When CoCuAl2 (P4/mmm) is calculated with DFT (PBE), the a is 2.893 angstrom, the unit-cell parameter c is 5.974 angstrom, the density ρ is 5.860 g/cm^3, the average nearest-neighbor distance ⟨d_NN⟩ is 2.505 angstrom, the smallest first-neighbour distance of aluminum is 2.476 angstrom and the longest Al bond length in the first coordination shell is 3.183 angstrom. We ran DFT (PBE) on tetragonal SrBaHf2O6 (P4/mmm) and found that its a is 4.185 angstrom, its unit-cell parameter c is 8.369 angstrom, its density ρ is 7.681 g/cm^3 and its average nearest-neighbor distance ⟨d_NN⟩ is 2.257 angstrom. We ran PBE+U on rhombohedral BaFe2HfO6 (R-3c) and found that its a is 5.348 angstrom and its unit-cell parameter c is 37.72 angstrom. When monoclinic Eu2Ag3TaN4 (C2/c) is calculated with PBE+U, the a is 12.37 angstrom, the lattice parameter b is 6.033 angstrom, the unit-cell parameter c is 10.96 angstrom and the conventional-cell β is 117.3 °.